| formula | symmetry | case | method | remark | result |
|---|---|---|---|---|---|
| WMoS4 | R3m | +0.75% biaxial strain in the (0001) plane | GFN1-xTB (tight binding) | doubtful: it relaxed to a cell whose proportions differ from the given one's by over 8% | electron band mass 0.83 m_e |
| Hf2Zr3O10 | I4/mmm | +2% biaxial strain in the (001) plane | MACE-MPA-0 (machine-learned potential) | - | strain energy per atom 16.02 meV per atom; avg. in-plane stress (+ = tension) 11.09 GPa |